Simulation summary

fluorite-type CoSi2 (space group Fm-3m), -3% uniaxial strain along [111] by GGA-PBEsol -> mean density of states in a window of roughly ±0.2 eV centred on E$_{F}$ 0.337 states/eV per atom, average band velocity magnitude at E$_{F}$ 7.436 10⁵ m/s, uniaxial stress (tension positive) -8.165 GPa
Ti3CN2 (space group P-3m1), +1% biaxial strain in the (0001) plane by DFT-LDA -> mean density of states in a window of roughly ±0.2 eV centred on E$_{F}$ 0.379 states/eV per atom, ΔE vs. the undeformed cell 3.382 meV atom⁻¹, average in-plane stress (tensile positive) 6.093 GPa
ordered Ta$_{0.5}$Nb$_{0.5}$Ni$_{3}$ (space group Pmm2, #25), +1.5% biaxial strain parallel to (100), zero out-of-plane strain by WC -> mean density of states in a window of roughly ±0.2 eV centred on E$_{F}$ 0.674 states/eV per atom
bcc Nb by r²SCAN -> mean density of states in a window of roughly ±0.2 eV centred on E$_{F}$ 1.444 states/eV per atom, average band velocity magnitude at E$_{F}$ 5.859 10⁵ m/s